First-principles data

compound & system & method & remark & reaction energy (from the free gas and the empty glass, negative if favourable) [eV] \\
\hline
bridged organosilica glass (SiCOH) with 25% CH2 and 75% O bridges (simulated as Si32C16O48H32) & reaction Si-O + H2 → Si-H + H-O of one molecule with one Si-O bond, at one 1.63 Å bond picked as typical, with the attacked Si bonded to 4 O, and the leaving O to 2 Si at an angle of 144° to the bond & r2SCAN+rVV10 & this method missed its lab check on reaction energies; the glass is a bond-switching model & 1.50 \\